First-principles data

Q: What does PET-MAD-S 1.6 (machine-learned potential) give for monoclinic CGe9 (Cm) (+3% biaxial strain in the (010) plane, other dimensions held)?
A: The strain-induced change in total energy is 19.89 meV per atom and the mean in-plane stress σ∥ (positive = tensile) is 4.863 GPa.

Q: What does PBE give for monoclinic As5GaIn5P (Cm) (remark: doubtful: it includes the strain energy of another functional's geometry)?
A: The enthalpy of formation is -0.24 eV/atom.

Task: estimate the PBEsol result for moncheite (PtTe2) (-1.5% biaxial strain in the (10-10) plane).
Answer: density of states within about 0.2 eV of the Fermi energy 0.394 states/eV per atom, avg. Fermi velocity vF 5.707 10⁵ m/s, strain-induced change in total energy 4.040 meV per atom and mean in-plane stress σ∥ (positive = tensile) -1.809 GPa

Task: estimate the GW (G₀W₀@PBE) result for GeSi3O8 (Cmmm) (+3.38% shear strain between [010] and [001]).
Answer: calculated electronic band gap 6.60 eV